When tetragonal Co2PdGe2 (P4/mbm) is calculated with r2SCAN, the closest Co–Ge contact distance is 2.41 angstrom and the closest Pd–Ge contact distance is 2.57 angstrom.